Calculated properties

When an isolated pair of neutral Be and Ar atoms (lowest electronic state found, classical scattering by the repulsive part of the potential, by centre-of-mass energy) is calculated with scalar-relativistic LDA (remark: not checked against measurements), the momentum-transport cross section for collisions at 100 eV is 1.94 Å², the momentum-transport cross section for collisions at 300 eV is 0.884 Å², the momentum-transport cross section for collisions at 1000 eV is 0.338 Å² and the momentum-transport cross section for collisions at 3000 eV is 0.117 Å².
When a C atom (bonded to 3 H and C; one of 3 alike) of intact adsorbed InEt3 on hydroxylated α-Al2O3(0001) termination with 15.3 μ-OH/nm² (areal coverage of 0.73 per square nanometer) is calculated with r2SCAN ΔSCF on r2SCAN+rVV10 geometries (remark: its lab check passed, but had no case like this), the C 1s XPS peak position on a binding-energy scale zeroed at the adsorbate-free surface's vacuum level and calibrated with one measured line is 288.91 eV.
When the gas-phase silylation MoO2Br2 + SiH2Cl2 → MoO2(SiHCl2)Br + HBr is calculated with CCSD(T)//ωB97X-D3(BJ) (remark: not checked against measurements; a species has a lower, rearranged form), the Δ_rH(298 K) is 121.2 kJ/mol.
We ran rev-vdW-DF2 on the reaction Ni(CH2CHCH2)Cp(g) + SiH4(g) → NiSi(s) + CpH(g) + CH3CHCH2(g) + H2(g) (remark: this method missed its lab check, putting depositions too far uphill) and found that its reaction energy (electronic) is -2.19 eV, its ΔG_rxn (200 °C, each gas at 1 bar) is -2.74 eV, its ΔG_rxn (300 °C, each gas at 1 bar) is -2.87 eV and its ΔG_rxn (400 °C, each gas at 1 bar) is -3.01 eV.